Simulation summary

LaCsS$_{2}$ (No. 166), P incorporated on the S sublattice (P$_\text{S}$), 1/14 substitution by PBE -> net magnetic moment of the simulation cell (spin only) 0.998 μB, max. atomic spin moment m$_{s}$ 0.294 μB
Sn$_{3}$CuO$_{4}$ (No. 99) by vdW-DF (remark: doubtful) -> electronic density of states near the Fermi level (within about 0.4 eV) 0.192 states/eV per atom